Computed values

When a neutral vacancy on the aluminum sublattice in TaPtAl (F-43m) is calculated with r2SCAN meta-GGA, the vacancy-induced change in total magnetic moment is 2.7 μ_B. We ran r2SCAN meta-GGA on ZnS (zinc sulfide) (P6_3/mmc) and found that its net magnetization is 0.00 μB/atom. When a (10-1)-oriented LiCuSc2Se4 surface (P2_1/m) is calculated with r2SCAN meta-GGA, the E_vac − E_VBM is 4.68 eV. When AgCuZnSiTe4 (I-4) is calculated with HSE06 hybrid DFT, the formation enthalpy is -0.28 eV per atom. We ran r2SCAN meta-GGA on La5Si3O13 (P63/m) and found that its formation enthalpy is -3.50 eV per atom. When Pd3Se8 (R-3) is calculated with r2SCAN meta-GGA, the formation enthalpy is -0.23 eV per atom. We ran r2SCAN meta-GGA on HfZr2P (P42/n) and found that its net magnetization is 0.00 μB/atom. We ran r²SCAN+U on a (0001)-oriented NiGeTeO6 surface (P312) and found that its ΔE_ads of OH is 1.40 eV. When NaLi10Ca4NbSi4S20 (I-42m) is calculated with r²SCAN+rVV10, the net magnetization is 0.00 μB/atom. When Cs2O2 (Immm) is calculated with r²SCAN+rVV10, the shear modulus μ is 6 GPa and the E is 18 GPa. We ran r²SCAN+rVV10 on Ba5Sr3Ca8Si8 (P4mm) and found that its density ρ is 3.19 g/cm3, its decomposition energy (negative if stable) is 25 meV atom⁻¹ and its cohesive energy of the solid is 3.58 eV per atom. We ran r2SCAN meta-GGA on SrFeGe2 (P21/m) and found that its volume per atom is 20.9 Å^3/atom. We ran HSE06 hybrid DFT on LiCuAl2Se4 (P222_1) and found that its calculated direct band gap is 2.93 eV and its calculated E_gap with SO coupling is 2.89 eV. When a (110)-oriented Cs3CaSn2Br9 surface (Ima2) is calculated with r²SCAN+rVV10, the γ_surf is 0.26 J/m^2. We ran RPBE on the (001) surface of LaPd5Si (P4/mmm) and found that its O adsorption energy (RPBE) is -1.09 eV, its ΔE_ads(CO) at the RPBE level is -1.09 eV and its DFT-RPBE adsorption energy of atomic oxygen minus that of CO is 0.00 eV. We ran r2SCAN meta-GGA on Tc3Co (P6_3/mmc) (remark: the magnetic order is undecided) and found that its maximum local magnetic moment is 0.92 μ_B, its μ_0M_s is 0.13 T, its abs(P(EF)) is 44 % and its energy change from FM to the most stable non-FM ordering is 1 meV per magnetic atom.